Calculations on the gas-phase ion-pair dissociation e⁻ + MoF2Cl → MoFCl⁺ + F⁻ + e⁻ with ωB97M-V//ωB97X-D3(BJ) (remark: not checked against measurements) yield a thermodynamic threshold energy at 0 K of 10.75 eV.
With B2GP-PLYP-D3(BJ)//ωB97X-D3(BJ), we obtain for the capture of a free electron by vapor-phase As(OH)3 with dissociation to As(OH)2⁻ + OH (remark: not checked against measurements) a thermodynamic threshold energy at 0 K of 3.15 eV.
With r²SCAN-D4//ωB97X-D3(BJ), we obtain for the gas-phase dissociative electron attachment e⁻ + GaMe2I → GaMeI⁻ + CH3 (remark: not checked against measurements) a thermodynamic threshold energy at 0 K of 0.92 eV.
With CCSD(T)//ωB97X-D3(BJ), we obtain for the gas-phase ion-pair formation e⁻ + GaCl2(NMe2) → GaCl2⁻ + NMe2⁺ + e⁻ (remark: not checked against measurements; a ground state's spin is unsure; the ion is taken intact, though it has a lower isomer) a thermodynamic threshold energy at 0 K of 9.18 eV.
Calculations on the gas-phase dissociative ionization e⁻ + WOCl4(PMe3) → WOCl4 + PMe3⁺ + 2 e⁻ with PBE0-D3(BJ)//ωB97X-D3(BJ) (remark: not checked against measurements) yield a thermodynamic threshold energy at 0 K of 8.72 eV.
Calculations on the gas-phase dissociative ionization e⁻ + RhF2(OH) → RhF(OH)⁺ + F + 2 e⁻ with B2GP-PLYP-D3(BJ)//ωB97X-D3(BJ) (remark: not checked against measurements) yield a thermodynamic threshold energy at 0 K of 12.85 eV.
Calculations on the gas-phase dissociative ionization e⁻ + MeSH → CH2SH + H⁺ + 2 e⁻ (parent molecule: methanethiol) with PBE0-D3(BJ)//ωB97X-D3(BJ) (remark: not checked against measurements) yield a thermodynamic threshold energy at 0 K of 17.50 eV.
With B2GP-PLYP-D3(BJ)//ωB97X-D3(BJ), we obtain for the gas-phase dissociative ionization e⁻ + Mo(EtCp)(CO) → Mo(EtCp)⁺ (rearranged) + CO + 2 e⁻ (remark: not checked against measurements; spin-contaminated) a thermodynamic threshold energy at 0 K of 8.01 eV.